Computed values

PBE0@PBE gives a 2D slab of GeSb₂Te₄ (GST-124) a calculated minimum direct band gap of 1.361 eV.